DFT results

reaction Ru(tmm)(CO)3* → Ru(tmm)(CO)2* + CO* on Ru(0001) precovered with 7.5 CO per nm², 1.59 nm² cell, tmm: trimethylenemethane by rev-vdW-DF2 (remark: this method missed its lab check on clean surfaces' barriers; an earlier saddle may be higher; the clean surface's value is doubtful) => change in transition-state energy from the clean surface, with both energies relative to the gas 0.49 eV